With r2SCAN meta-GGA, we obtain for cubic La2 Ni1 Rh1 (space group No. 225) a plasma frequency ω_p of 4.95 eV, a root-mean-square Fermi velocity of 6.33 ×10⁵ m/s and a ρλ of 12.9 ×10⁻¹⁶ Ω m².

With r2SCAN meta-GGA, we obtain for tetragonal Ag1 Au4 La2 Zn3 (space group No. 115) a plasma frequency ω_p of 4.73 eV, a root-mean-square Fermi velocity of 5.59 ×10⁵ m/s, a ρλ of 13.3 ×10⁻¹⁶ Ω m², an ω_p,min of 4.02 eV, a plasma frequency along the direction where it is highest of 5.05 eV and a ρ × λ (best axis) of 11.5 ×10⁻¹⁶ Ω m².

With r2SCAN meta-GGA, we obtain for tetragonal Ho2 Ni2 Sn1 (space group No. 127) a plasma frequency ω_p of 4.14 eV, a root-mean-square Fermi velocity of 4.85 ×10⁵ m/s, a ρλ of 15.0 ×10⁻¹⁶ Ω m², an ω_p,min of 3.39 eV, a plasma frequency along the direction where it is highest of 5.35 eV and a ρ × λ (best axis) of 10.1 ×10⁻¹⁶ Ω m².

With r2SCAN meta-GGA, we obtain for Zr2V4Ga3C3 (space group C2/c) a plasma frequency ω_p of 2.05 eV, a root-mean-square Fermi velocity of 2.16 ×10⁵ m/s, a ρλ of 28.4 ×10⁻¹⁶ Ω m², an ω_p,min of 1.51 eV, a plasma frequency along the direction where it is highest of 2.40 eV and a ρ × λ (best axis) of 21.8 ×10⁻¹⁶ Ω m².

With r2SCAN meta-GGA, we obtain for monoclinic La1 Ni2 Th1 (space group No. 11) a plasma frequency ω_p of 3.81 eV, a root-mean-square Fermi velocity of 4.06 ×10⁵ m/s, a ρλ of 14.7 ×10⁻¹⁶ Ω m², an ω_p,min of 3.38 eV, a plasma frequency along the direction where it is highest of 4.44 eV and a ρ × λ (best axis) of 10.9 ×10⁻¹⁶ Ω m².

Calculations on tetragonal Ni5 Zn4 (space group No. 139) with r2SCAN meta-GGA yield a plasma frequency ω_p of 3.91 eV, a root-mean-square Fermi velocity of 3.43 ×10⁵ m/s, a ρλ of 12.3 ×10⁻¹⁶ Ω m², an ω_p,min of 3.66 eV, a plasma frequency along the direction where it is highest of 4.39 eV and a ρ × λ (best axis) of 9.67 ×10⁻¹⁶ Ω m².

With r2SCAN meta-GGA, we obtain for tetragonal Ga2 Mn1 Rh4 V1 (space group No. 123) a plasma frequency ω_p of 2.23 eV, a root-mean-square Fermi velocity of 2.59 ×10⁵ m/s, a ρλ of 32.8 ×10⁻¹⁶ Ω m², an ω_p,min of 2.13 eV, a plasma frequency along the direction where it is highest of 2.27 eV and a ρ × λ (best axis) of 30.2 ×10⁻¹⁶ Ω m².

Calculations on Ba2IrN (space group I-42d) with r2SCAN+rVV10 yield a plasma frequency ω_p of 3.41 eV, a root-mean-square Fermi velocity of 4.83 ×10⁵ m/s, a ρλ of 23.2 ×10⁻¹⁶ Ω m², an ω_p,min of 1.73 eV, a plasma frequency along the direction where it is highest of 5.38 eV and a ρ × λ (best axis) of 10.8 ×10⁻¹⁶ Ω m².

With r2SCAN+rVV10, we obtain for La6C2N (space group C2/m) a plasma frequency ω_p of 2.54 eV, a root-mean-square Fermi velocity of 3.15 ×10⁵ m/s, a ρλ of 26.2 ×10⁻¹⁶ Ω m², an ω_p,min of 1.94 eV, a plasma frequency along the direction where it is highest of 2.88 eV and a ρ × λ (best axis) of 20.6 ×10⁻¹⁶ Ω m².

With r2SCAN meta-GGA, we obtain for tetragonal Nb5 W4 (space group No. 139) a plasma frequency ω_p of 6.42 eV, a root-mean-square Fermi velocity of 6.28 ×10⁵ m/s, a ρλ of 8.05 ×10⁻¹⁶ Ω m², an ω_p,min of 5.86 eV, a plasma frequency along the direction where it is highest of 7.40 eV and a ρ × λ (best axis) of 6.12 ×10⁻¹⁶ Ω m².

With r2SCAN meta-GGA, we obtain for hexagonal In3 Mg3 Pd2 Rh1 (space group No. 189) a plasma frequency ω_p of 5.08 eV, a root-mean-square Fermi velocity of 6.84 ×10⁵ m/s, a ρλ of 14.1 ×10⁻¹⁶ Ω m², an ω_p,min of 4.64 eV, a plasma frequency along the direction where it is highest of 5.28 eV and a ρ × λ (best axis) of 13.7 ×10⁻¹⁶ Ω m².

Calculations on NbV2W (space group P4/mmm) with r2SCAN meta-GGA yield a plasma frequency ω_p of 6.10 eV, a root-mean-square Fermi velocity of 4.30 ×10⁵ m/s, a ρλ of 6.12 ×10⁻¹⁶ Ω m², an ω_p,min of 4.93 eV, a plasma frequency along the direction where it is highest of 6.60 eV and a ρ × λ (best axis) of 5.13 ×10⁻¹⁶ Ω m².